DFT results

formula; space group; method; result
Cs3InO3; No. 14; r2SCAN+rVV10; "rms vibrational amplitude of cesium along a single axis at T = 0 K 0.047 angstrom; rms vibrational amplitude of indium along a single axis at T = 0 K 0.039 angstrom; rms vibrational amplitude of oxygen along a single axis at T = 0 K 0.073 angstrom"
olivine-type NaLuSiO4; -; r²SCAN; "rms vibrational amplitude of sodium along a single axis at T = 0 K 0.062 angstrom; rms vibrational amplitude of lutetium along a single axis at T = 0 K 0.029 angstrom; rms vibrational amplitude of silicon along a single axis at T = 0 K 0.040 angstrom; rms vibrational amplitude of oxygen along a single axis at T = 0 K 0.055 angstrom"
SrP; No. 189; r2SCAN+rVV10; "rms vibrational amplitude of strontium along a single axis at T = 0 K 0.042 angstrom; rms vibrational amplitude of phosphorus along a single axis at T = 0 K 0.054 angstrom"
NiPt(BO3)2; R-3; r2SCAN+U; "rms vibrational amplitude of nickel along a single axis at T = 0 K 0.038 angstrom; rms vibrational amplitude of platinum along a single axis at T = 0 K 0.024 angstrom; rms vibrational amplitude of boron along a single axis at T = 0 K 0.049 angstrom; rms vibrational amplitude of oxygen along a single axis at T = 0 K 0.050 angstrom"